Computed values

r2SCAN run on tetragonal vanadium ruthenium silicide (V4Ru5Si) [P4/mmm, No. 123] finished: net moment = 0.33 μB per atom
r2SCAN run on triclinic FeNi3Rh intermetallic [P1, No. 1] finished: net moment = 1.22 μB per atom
r2SCAN run on Mg3NbFe8 [R3m] finished: net moment = 1.45 μB per atom
r2SCAN run on orthorhombic cobalt germanide (Co5Ge3) [Cmcm, No. 63] finished: net moment = 0.00 μB per atom
r2SCAN run on orthorhombic Co5Ni6Ir intermetallic [Immm, No. 71] finished: net moment = 1.23 μB per atom
r2SCAN+rVV10 run on monoclinic potassium scandium protactinium selenide (K2ScPaSe4) [P2/m, No. 10] finished: net moment = 0.00 μB per atom
r2SCAN run on orthorhombic Ba8Sr2Zn intermetallic [Immm, No. 71] finished: net moment = 0.07 μB per atom
r2SCAN run on orthorhombic FeRh2Pt intermetallic [Pmm2, No. 25] finished: net moment = 1.01 μB per atom